Cs4Sb3As3 (space group Cm, No. 8)
functional: DFT (LDA)
remark: doubtful: the gap is so narrow that the bands may be inverted
effective mass of electrons: 0.65 m_0

ScAlN2 (space group Cm, No. 8)
functional: mBJ
effective mass of electrons: 1.83 m_0

Mg4SnSiO8 (space group F-43m)
functional: DFT-PBEsol
effective mass of electrons: 0.33 m_0

Ge2Sb4SeTe7 (space group Cm, No. 8)
functional: optB88-vdW
remark: doubtful: the gap is so narrow that the bands may be inverted
effective mass of electrons: 0.20 m_0

In4TeSeS2 (space group Pm, No. 6), sheet, layer number N = 1
functional: rev-vdW-DF2
effective mass of electrons: 0.20 m_0

Ga3AlN3P (space group Cm, No. 8)
functional: DFT (r2SCAN)
effective mass of electrons: 0.19 m_0

Ga2Al2GeO8 (space group C2/m, No. 12)
functional: DFT-PBEsol
effective mass of electrons: 0.34 m_0

SrPbHfTiO6 (space group Pmmm, No. 47)
functional: DFT (r2SCAN)
effective mass of electrons: 0.78 m_0